[DD-r²SCANH] AuTlI2 [#12], +1% [001] uniaxial strain, lateral dimensions fixed: calculated minimum direct band gap = 3.588 eV